Computed values

compound, space group, method, enthalpy of formation [eV atom⁻¹]
PdBi, "P6₃/mmc, no. 194", SevenNet-l3i5 (machine-learned potential), -0.31